First-principles data

Within rev-vdW-DF2, an ordered monolayer of the carboxylic acid C8H8O2 (R-COOH → RCOO* + ½ H2, R = benzyl) on pristine Ir(111) (4.49 molecules per nm², 2 per cell) (remark: this kind of calculation missed its lab check) is found to have an adlayer thickness from the outermost atom of the uncoated surface to that of the adsorbates, disregarding hydrogen of 7.0 Å.

Within r²SCAN on HSE06 geometries, vanadium substituting for Si in beta-Si$_{3}$N$_{4}$ (charge 0, spin 1/2, about Cs symmetry, nucleus: Si with 4 N at 1.72 to 1.74 Å, 3.05 Å from the atom with the most spin, mean of 2 alike) (remark: the isotropic part lacks core polarization) is found to have an isotropic HFCC of ²⁹Si of -24.3 MHz and an axial component b of the ²⁹Si hyperfine tensor (A∥ = a + 2b) of -1.16 MHz.

Lu-substituted m-phase Hf$_{0.5}$Zr$_{0.5}$O$_{2}$ (P21/c) with a Lu cation fraction of 6.25% and a compensating O-vacancy fraction of 1.56% (clamped to the polar phase's (001) plane at +2% biaxial strain, in its own lowest orientation, one quasi-random Hf15Zr15Lu2O63 cell) was studied in r²SCAN+rVV10 (remark: not checked against measurements), where its total energy difference with respect to the Pca2_1 ferroelectric film equals -64.8 meV per formula unit.

One He atom in amorphous Y2Si2O7 (at one cell's bottleneck, in a ring of 2 Y, 2 Si and 4 O atoms, centred 1.67 Å from the nearest atom of the undisturbed glass, closest contact He to O 2.11 Å, at the transition state) was studied in r²SCAN+rVV10 (remark: a learned potential made the glass), where its guest harm. vib. freq. (highest, glass fixed) equals 770 cm-1 and its 2nd largest harmonic wavenumber of the guest species with the host immobilized equals 510 cm-1.

One impact of a neutral 25 eV He atom on bare W(100) surface (incident along the normal, on a line that passes 1.63 Å from W at the top and 1.06 Å from W 1.5 Å below the top, slab at 0 K, depths below the host's highest atom, negative above it) was studied in r²SCAN molecular dynamics (remark: the slab is thin for this impact; one trajectory, not a mean), where its projectile depth position (t = 12.2 fs) equals 0.76 Å, its projectile depth position (t = 14.7 fs) equals 1.34 Å, its projectile depth position (t = 26.1 fs) equals 3.79 Å, its projectile depth position (t = 56.6 fs) equals 3.59 Å, its projectile depth position (t = 114 fs) equals 8.63 Å and its projectile depth position (t = 215 fs) equals 7.50 Å.

Within HSE06 on r²SCAN geometries, tungsten interstitial in amorphous SiO$_{2}$ (charge 0, mean over cells) (remark: not checked against measurements; a learned potential made the glass; an electronic state is unsure; a lower path may be missing) is found to have a ΔE‡ for 10 Å migration from the lowest-energy site of 3.01 eV.

the reaction Mo((CH3)3CN)2Cl2* → Mo((CH3)3CN)Cl2* + (CH3)3CN* on Mo(110) precovered with 5.7 CH3 per nm² (1.75 nm² cell) was studied in harmonic transition-state theory on optB88-vdW//rev-vdW-DF2 (remark: the same calculation in rev-vdW-DF2 missed its lab check on clean surfaces' barriers; a ligand has nearly left the adsorbed molecule; the barrier may be too high, as the path starts above the reactants' lowest state; may be too fast, as any rise to the separated fragments isn't counted), where its log₁₀ of the forward rate constant k$_{f}$ (s⁻¹) at 200 °C equals 1.8, its log₁₀ of the forward rate constant k$_{f}$ (s⁻¹) at 300 °C equals 3.5 and its log₁₀ of the forward rate constant k$_{f}$ (s⁻¹) at 400 °C equals 4.7.

the reaction SiH2I2* → SiHI2* + H* on Si-terminated NbSi2(10-12) precovered with 3.9 N(CH3)2 per nm² (1.53 nm² cell) was studied in RPBE//rev-vdW-DF2 (remark: the surface itself rearranges; the layer rearranges into a higher form than its reference, and a lower one may exist; any barrier to entering the layer is left out; only an estimate, as no saddle converged), where its transition-state level on the energy profile, with the gas-phase reactant as zero equals 2.34 eV.

Ni$_\text{Ag}$ in Ag [Fm$\bar{3}$m] was studied in RPBE on r²SCAN geometries (remark: not checked against measurements), where its Ni defect formation energy (reference: elemental bulk Ni) equals 0.72 eV.

the transition state in the aqueous cleavage of the Si-H bond of SiH-H on an edge of a ten-atom cage cut from silicon and capped with H, as on a (100) face (a cluster model of silicon) by acid hydrolysis with H3O⁺ (3 further explicit waters, etchant at 1 mol/L, direct path with no adduct; at this point: Si-O forms, Si-H breaks and 2 H transfers) was studied in B3LYP-D4/C-PCM, where its Si–H distance to the leaving group equals 1.736 Å, its modulus of the imaginary frequency ω$_{i}$ equals 596 cm-1, its d(Si–O) of the forming bond equals 2.006 Å and its angle between the incoming and leaving groups at the reaction center equals 178 °.

Tc$_\text{Al}$ in sapphire (Al$_{2}$O$_{3}$) (net spin 3 μB at charge +1 and 2 μB at charge 0) was studied in r²SCAN + one-dimensional multiphonon theory with HSE06 coupling (remark: other routes probably dominate; such values missed their lab check badly, and real capture can be far faster), where its direct multiphonon hole capture cross-section at 300 K, charge state 0 equals 1.4e-24 cm².

Within HISS + transition-state theory with a kT/h prefactor, an O vacancy near the Al$_{2}$O$_{3}$/4H-SiC(0001) interface (0.8 Å into the amorphous Al2O3 from interface 1, the Si face, (0001), of 4H-SiC against Al2O3, total charge +2, reaction: H in the O vacancy + H on a nearby anion → the vacancy + H2) (remark: one path at one site in one model; not checked against measurements) is found to have a log10 of the ZPE-corrected forward rate constant in s⁻¹ at 125 °C of 3.2, a log10 of the ZPE-corrected forward rate constant in s⁻¹ at 400 °C of 7.4, a log10 of the ZPE-corrected reverse rate constant in s⁻¹ at 125 °C of 7.2 and a log10 of the ZPE-corrected reverse rate constant in s⁻¹ at 400 °C of 9.8.

Within LDA, wurtzite AlN with Y on 8.33% of the cation sites ((0001) film at -3% biaxial strain, one quasi-random Al44Y4N48 cell, uniform polarization reversal through the layered hexagonal structure) (remark: not checked against measurements) is found to have an energy barrier for polarization reversal of 626.7 meV per formula unit and a reaction energy of polarization switching, E$_{final}$ − E$_{initial}$, without dopant rearrangement of 0.7 meV per formula unit.

Be$_\text{Hf}$ in monoclinic HfO$_{2}$ [P2$_{1}$/c] (charge 0, atom: Hf with 7 O at 2.03 to 2.27 Å and 1 Be at 2.78 Å, 2.8 Å from the defect) was studied in r²SCAN ΔSCF (remark: such values missed their lab check, which had only other elements; metastable, as the same atoms form a lower defect; the frozen core may make Hf's shifts 10 to 20% too large), where its Hf 4f core-electron binding energy shift (ΔCEBE) relative to the pristine lattice equals -0.04 eV, its initial-state contribution to the Hf 4f core-level shift relative to the perfect crystal equals -0.05 eV and its final-state contribution to the Hf 4f core-level shift relative to the perfect crystal equals 0.01 eV.

Within TASK on r²SCAN geometries, BN in the cubic F-43m structure with 6.25% of the N atoms replaced by O (5.3×10²¹ cm⁻³) (periodic array of neutral dopants, at the undoped r2SCAN lattice, no spin-orbit coupling) (remark: not checked against measurements) is found to have an electron Fermi energy (E$_{F}$ − E$_{c}$) with the donors replaced by host atoms and their electrons compensated by jellium of 1.211 eV.

ZnSe [F$\bar{4}$3m] (in tension along [111], other stresses relaxed) was studied in r2SCAN, where its tensile modulus at low strain equals 102 GPa.

A Ga atom (bonded to 4 O; 3.72 Å from the defect) at an O vacancy holding one H (charge +1; as H on metal; the missing O was bonded to 1 In and 2 Ga; nearest metals Ga at 1.9 Å, Ga at 1.9 Å, In at 2.4 Å, In at 3.4 Å and Ga at 3.5 Å) in indium gallium oxide (amorphous, 1 In per 1 Ga) was studied in r2SCAN (remark: such values missed their lab check; a learned potential made the glass), where its C_Q (e²qQ/h) of ⁷¹Ga equals 6.9 MHz and its asymmetry η$_{Q}$ of the quadrupole coupling tensor equals 0.87.

A surface Zr atom (bonded to 6 O, and to N of the adsorbate; 1.1 Å below the adsorbate-free surface's top heavy atom; one of 4 alike) beside the adsorbed product of the step Hf(NMe2)3* → Hf(NMe2)2* + NMe2* (earlier: Hf(NMe2)4 dissociates at its bond to NMe2) on clean monoclinic ZrO$_{2}$($\bar{1}$11) surface (coverage 0.75 per nm²) was studied in r²SCAN ΔSCF on r²SCAN+rVV10 geometries (remark: its lab check passed, but had no case like this; the product may have lower forms; less sure for a transition metal in a compound), where its Zr 3d5/2 relative binding energy (substrate line set to zero) equals -0.14 eV, its initial-state contribution to the Zr 3d5/2 core-level shift relative to the substrate peak equals -0.06 eV and its final-state (screening) contribution to the Zr 3d5/2 binding energy shift from the substrate line equals -0.08 eV.

Within HSE06, the V$_\text{Ga}$-Hf$_\text{Ga}$ associate in beta-Ga$_{2}$O$_{3}$ [C2/m] (charge 0, spin 1, on the Ga site with 4 O at a mean 1.84 Å and the Ga site with 4 O at a mean 1.84 Å, about C2h symmetry, nucleus: Ga with 4 O at 1.83 to 1.88 Å, 3.28 Å from the atom with the most spin, mean of 4 alike) is found to have a nuclear quadrupole coupling constant (NQCC) of gallium-69 of 15.3 MHz, an asymmetry of the EFG tensor of 0.49 and a Voronoi spin population of the atom of -0.001 electrons.

4H-SiC(0001), with one H on each top Si atom, after replacing 9.2 H per nm² by I (0.98 nm² cell) was studied in r²SCAN+rVV10 (remark: a rebuilt layer, which a real surface needn't reach; on the hexagonally stacked one of this polytype's two terraces; this method missed its lab check on level shifts), where its valence band maximum of the slab's upper half relative to vacuum equals -5.69 eV and its local LUMO energy in the slab's upper half (vacuum level as zero) equals -4.73 eV.

P42/nmc tetragonal HfO$_{2}$ containing 3.12% magnesium and 3.12% molybdenum on the metal sites (stress-free, one quasi-random Hf30MgMoO64 cell) was studied in HSE06 on r²SCAN+rVV10 geometries (remark: not checked against measurements), where its highest occupied energy level vs. that of the polar Pca2_1 polymorph, aligned on the anions equals -0.16 eV and its CBM relative to the polar Pca21 phase's CBM, anion-aligned equals 0.41 eV.

A C atom (in a molecule with no bond to the surface; bonded to H, O and C) of intact adsorbed benzaldehyde on (101) surface of α-cristobalite SiO$_{2}$ bearing 2.4 trimethylsiloxy and 2.4 OH groups per square nanometer (coverage 0.61 per nm²) was studied in r²SCAN ΔSCF on r²SCAN+rVV10 geometries (remark: its lab check passed, but had no case like this; one of several forms of this termination; at best metastable, as a reacted form is lower; less sure, as electrons probably drifted into a level that the hole pulls down), where its C 1s core-level binding energy (CLBE, from the surface's pre-adsorption vacuum level, aligned to one measured peak) equals 292.39 eV.

Within r²SCAN+rVV10, the RuO$_{2}$/o-Hf$_{0.5}$Zr$_{0.5}$O$_{2}$/RuO$_{2}$ stack in short circuit ((001)-oriented Pca2_1 film, O-terminated (100) electrodes) (8 cation planes thick, ordered alloy, rutile RuO2 strained to fit the film, abrupt single-domain model, polarization counted from cubic fluorite, with 1 O added for each outermost cation at its top interface, polarized toward the top interface, at the interface that the polarization points toward) (remark: not checked against measurements; the film reconstructed here) is found to have an areal number density of film Zr to electrode O contacts of 1.3 per nm², a shortest contact distance between film Zr and electrode O atoms of 2.24 Å, an average Zr(film)–O(electrode) contact distance of 2.24 Å, an areal number density of film Zr to electrode Ru contacts of 6.3 per nm², a shortest contact distance between film Zr and electrode Ru atoms of 3.24 Å and an average Zr(film)–Ru(electrode) contact distance of 3.52 Å.

Within TASK, interstitial H near the interface of Al2SiO5 on GaN(0001) (2.4 Å into the GaN from interface 2, the N face, (000-1), of GaN against Al2SiO5, bonded to 1 Ga + 1 N at charge +1, bonded to 2 Ga at charge -1) (remark: one site in one model; the same calculation in HSE06 missed its lab check) is found to have a +1/-1 CTL relative to the GaN VBM of 2.74 eV.